Calculations on an O atom (bonded to 2 In and 1 Zn; 3.09 Å from the defect) at an O vacancy holding one H (charge +1; as H on metal; the missing O was bonded to 4 In; nearest metals In at 2.2 Å, In at 2.3 Å, In at 2.5 Å, In at 2.5 Å and Ga at 3.5 Å) in low-density amorphous InGaZnO<sub>4</sub> (5.53 g/cm³) with HSE06 on r²SCAN geometries (remark: such values missed their lab check; a learned potential made the glass) yield a NQCC C_Q for ¹⁷O of 5.58 MHz.